Computed values

According to PET-MAD-S 1.6 (machine-learned potential), Cd2TiSnO6 in R3 (+1.6% (0001) biaxial strain) has a cell volume per atom of 12.6 Å³/atom.
At the MACE-MPA-0 (machine-learned potential) level, BeCdZnS3 in P3m1 (remark: without LO-TO splitting) shows an ω_max(Γ) of 533 cm^-1.
According to GGA-PBEsol, In3GaP4 in I-43m has a density of states within about 0.2 eV of the Fermi energy of 0.374 states/eV per atom.
At the r²SCAN level, cubic WO3 (remark: doubtful) shows a total energy with respect to the Pbca structure of 32.36 meV per atom.
At the GGA-PBE level, Mn3Ag2Ge3 in Pn-3m shows a cell volume per atom of 16.0 Å³/atom.
At the GGA-PBEsol level, Hg2PCl in R3m shows a ρ_calc of 6.971 g/cm^3, a mean nearest-neighbour distance of 2.532 angstrom, an a-axis lattice constant of 4.276 angstrom, a lattice parameter c of 21.10 angstrom and a mean bond length between the Cl site and its 4 nearest neighbours of 2.868 angstrom.
At the WC level, KLaV2O6 in P4/mmm shows a net spin moment of 0.16 μB/atom.
According to r²SCAN, tetragonal ZrOS in P4/nmm (-3% uniaxial strain along [110]) has a wavenumber of the lowest-lying optical phonon at the Brillouin zone centre (negative if imaginary) of 165.4 cm^-1.
According to GGA-PBE, Fe3Sn in Pm-3m has a wavenumber of the lowest-lying optical phonon at the Brillouin zone centre (negative if imaginary) of 119.9 cm^-1.
According to r²SCAN+rVV10, W4As3Te2Cl3 in Pm (remark: doubtful: it includes the strain energy of another functional's geometry) has an E_f of -0.10 eV per atom.
At the PBE+D3(BJ) level, NbSnS4 in P2/m (-2.25% uniaxial strain along [010], other dimensions held) shows a mean nearest-neighbour distance of 2.487 angstrom, a minimum first-shell coordination distance d_min of S of 2.472 angstrom and a largest S–ligand distance in the first coordination shell of 2.634 angstrom.
According to GGA-PBEsol, Pb2SiGe3 in Cm (+3.6% axial strain in the [001] direction) has a cell volume per atom of 28.1 Å³/atom.